DFT results

formula  case  functional  remark  segregation energy from an interstitial site in bulk CuAl2 (negative if bound) (most stable site) [eV]
N interstitial segregant at the (112)[1-10] symmetrical tilt grain boundary in CuAl2 (θ phase)  0.83 nm² per solute atom  GGA-PBEsol  not checked against measurements  0.04